Simulation summary

Compound  Space group  Functional  Result
Cd3HgMg4S2Se6  Cm  HSE06  mean distance from Cd to its 4 nearest neighbours 2.611 Å; mean distance from Hg to its 4 nearest neighbours 2.654 Å
Rb2Na2MgCd3Bi4  #42  r2SCAN  mean distance from Cd to its 4 nearest neighbours 3.043 Å
ZnCd7SeTe7  #25  r2SCAN  mean distance from Cd to its 4 nearest neighbours 2.818 Å
Ag2CdHg3Al2S8  #5  HSE06  mean distance from Cd to its 4 nearest neighbours 2.511 Å; mean distance from Hg to its 4 nearest neighbours 2.597 Å
ZnCd3Hg6S2Te8  #8  r2SCAN  mean distance from Cd to its 4 nearest neighbours 2.737 Å; mean distance from Zn to its 4 nearest neighbours 2.601 Å